- shorted metal-ferroelectric-metal structure of Pca2_1 HfO<sub>2</sub>(111) with Ru(0001) as top and bottom electrodes, 6 cation planes thick, hcp Ru strained to fit the film, abrupt single-domain model, polarization counted from cubic fluorite, with 1/2 O removed and 1/2 N added for each outermost cation at its top interface, polarized away from the top interface, at the interface that the polarization points away from: r2SCAN+rVV10 (remark: not checked against measurements) z(outermost O) − z(outermost cations) in the film (z pointing outward) 0.72 Å
- short-circuited IrO<sub>2</sub>(100)/Hf<sub>0.5</sub>Zr<sub>0.5</sub>O<sub>2</sub>(001)/IrO<sub>2</sub>(100) capacitor with a polar Pca2_1 film and O-terminated electrodes, 8 cation planes thick, ordered alloy, rutile IrO2 strained to fit the film, abrupt single-domain model, polarization counted from cubic fluorite, with 1/2 O added and 1/2 H added for each outermost cation at its top interface, polarized toward the top interface, at the interface that the polarization points toward: r2SCAN+rVV10 (remark: not checked against measurements; the film reconstructed here) z(outermost O) − z(outermost cations) in the film (z pointing outward) 1.32 Å
- shorted metal-ferroelectric-metal structure of Pca2_1 HfO<sub>2</sub>(001) with W(110) as top and bottom electrodes, 8 cation planes thick, bcc W strained to fit the film, abrupt single-domain model, polarization counted from cubic fluorite, with 1/2 O removed and 1/2 N added for each outermost cation at its top interface, polarized toward the top interface, at the interface that the polarization points toward: r2SCAN+rVV10 (remark: not checked against measurements; the film reconstructed here) z(outermost O) − z(outermost cations) in the film (z pointing outward) 1.05 Å